Q: What does DFT-PBEsol give for Mg3Al5 (Amm2, no. 38)?
A: The B_0 is 60 GPa.

Q: What does DFT-r2SCAN give for L12 yttrium trialuminide (Pm-3m, no. 221)?
A: The B_0 is 81 GPa.

Task: estimate the PBE+D3(BJ) result for GeSSe (P3m1, no. 156) (uniaxial strain ∥ [0001]: -1%).
Answer: B_0 41 GPa

Task: estimate the DFT-PBEsol result for Ga3BP4 (P-43m, no. 215).
Answer: B_0 99 GPa

Q: What does DFT-PBEsol give for rock-salt lead sulfide?
A: The B_0 is 60 GPa.
Experimentally, it has a bulk modulus of 59.3 GPa (galena).

Q: What does DFT-r2SCAN give for TiLi2Al (Fm-3m, no. 225)?
A: The B_0 is 62 GPa.

Q: What does DFT-PBEsol give for Ca3PbSe4 (Pm-3m, no. 221)?
A: The B_0 is 53 GPa.

Q: What does DFT-PBEsol give for Rb4Br3F (Pm-3m, no. 221)?
A: The B_0 is 15 GPa.